Simulation summary

We ran r2SCAN+rVV10 on La4N2Te2Se (C2/m) (at 300 K) and found that its median free path (heat carriers) is 16 nm, its median speed (heat carriers) is 1.9 km/s and its median lifetime (heat carriers) is 9.6 ps.
When Ca₂Zr₃O₈ (C2/m) (T = 300 K) is calculated with r2SCAN, the median free path (heat carriers) is 44 nm, the median speed (heat carriers) is 3.4 km/s and the median lifetime (heat carriers) is 12 ps.
When zircon-type HoVO₄ (T = 600 K) is calculated with r2SCAN, the median free path (heat carriers) is 15 nm, the median speed (heat carriers) is 2.9 km/s and the median lifetime (heat carriers) is 4.8 ps.
When Sr₆CdHf(BO₃)₆ (R3̄) (T = 600 K) is calculated with r2SCAN, the median free path (heat carriers) is 7.6 nm, the median speed (heat carriers) is 2.7 km/s and the median lifetime (heat carriers) is 2.0 ps.
We ran r2SCAN+U on Ba₃CoSb₂O₉ (P3̄m1) (T = 600 K) and found that its median free path (heat carriers) is 15 nm, its median speed (heat carriers) is 3.1 km/s and its median lifetime (heat carriers) is 4.1 ps.
We ran r2SCAN+rVV10 on SnGeSe₂ (Pmc2₁) (T = 300 K) and found that its median free path (heat carriers) is 14 nm, its median speed (heat carriers) is 1.5 km/s and its median lifetime (heat carriers) is 9.1 ps.
When SrUP₂S₈ (P4₂/mbc) (T = 600 K) is calculated with r2SCAN+rVV10, the median free path (heat carriers) is 29 nm, the median speed (heat carriers) is 2.0 km/s and the median lifetime (heat carriers) is 13 ps.
We ran r2SCAN on LiBa₂Fe₂N₃ (C2/c) (T = 600 K) and found that its median free path (heat carriers) is 13 nm, its median speed (heat carriers) is 2.3 km/s and its median lifetime (heat carriers) is 5.4 ps.
We ran r2SCAN on ScGeNbO₆ (P4₂nm) (T = 300 K) and found that its median free path (heat carriers) is 24 nm, its median speed (heat carriers) is 4.0 km/s and its median lifetime (heat carriers) is 5.2 ps.
We ran r2SCAN+rVV10 on Sr₂AuAs (Fm3̄m) (T = 300 K) and found that its median free path (heat carriers) is 4.1 nm, its median speed (heat carriers) is 1.8 km/s and its median lifetime (heat carriers) is 2.4 ps.
We ran r2SCAN+U+rVV10 on CoO2 (C2/m) (at 600 K) and found that its median free path (heat carriers) is 35 nm, its median speed (heat carriers) is 5.2 km/s and its median lifetime (heat carriers) is 6.0 ps.
We ran r2SCAN+U on SrMgV(PO₄)₂ (P1̄) (T = 300 K) and found that its median free path (heat carriers) is 24 nm, its median speed (heat carriers) is 3.2 km/s and its median lifetime (heat carriers) is 6.7 ps.